{"compound": "baddeleyite-type hafnium oxide", "system": "C substituting for O, charge +1, spin 1/2, on the O site with 3 Hf at a mean 2.08 Å, about C1 symmetry, nucleus: Hf with 7 O at 2.04 to 2.24 Å, 3.14 Å from the atom with the most spin", "method": "PBEsol on HSE06 geometries", "remark": "the isotropic part lacks core polarization", "isotropic ¹⁷⁷Hf hyperfine coupling a [MHz]": 29.4, "axial ¹⁷⁷Hf hyperfine coupling b (A∥ = a + 2b) [MHz]": 2.03}
{"compound": "HfSiO4", "space_group": "I41/amd", "system": "N on O's site, charge +2, spin 1/2, about C1 symmetry, nucleus: Hf with 8 O at 2.03 to 2.49 Å, 3.4 Å from the atom with the most spin", "method": "DD-PBE0 on HSE06 geometries", "remark": "a lower, rearranged state exists; the isotropic part lacks core polarization", "isotropic ¹⁷⁷Hf hyperfine coupling a [MHz]": 5.34, "axial ¹⁷⁷Hf hyperfine coupling b (A∥ = a + 2b) [MHz]": 1.01}
{"compound": "HZO", "space_group": "Pc, #7", "system": "Zr vacancy defect, polar orthorhombic phase, Hf and Zr in alternate (001) planes, charge -1, spin 1/2, about C1 symmetry, nucleus: Hf with 7 O at 2.02 to 2.24 Å, 4.57 Å from the atom with the most spin", "method": "PBEsol on HSE06 geometries", "remark": "the state is in doubt; the isotropic part lacks core polarization", "isotropic ¹⁷⁷Hf hyperfine coupling a [MHz]": 1.14, "axial ¹⁷⁷Hf hyperfine coupling b (A∥ = a + 2b) [MHz]": 0.84}
{"compound": "InGaZnO4", "space_group": "P2/m", "system": "Hf on In's site next to interstitial O, Ga and Zn ordered in rows, charge +2, spin 1/2, on the In site with 6 O at a mean 2.19 Å, about Cs symmetry, nucleus: Hf with 7 O at 2.04 to 2.30 Å, part of the defect, 2.3 Å from the atom with the most spin", "method": "r2SCAN on HSE06 geometries", "remark": "the isotropic part lacks core polarization", "isotropic ¹⁷⁷Hf hyperfine coupling a [MHz]": -8.07, "axial ¹⁷⁷Hf hyperfine coupling b (A∥ = a + 2b) [MHz]": -0.64}
{"compound": "beta-Si3N4", "space_group": "P63/m", "system": "Hf on Si's site, charge -1, spin 1/2, about Cs symmetry, nucleus: Hf with 5 N at 2.00 to 2.72 Å, part of the defect and with the most spin", "method": "DFT-HSE06", "remark": "hardly checked against measurements for such a metal; the orbital term is left out, and may be large; the isotropic part lacks core polarization", "isotropic ¹⁷⁷Hf hyperfine coupling a [MHz]": 34.0, "axial ¹⁷⁷Hf hyperfine coupling b (A∥ = a + 2b) [MHz]": 14.9}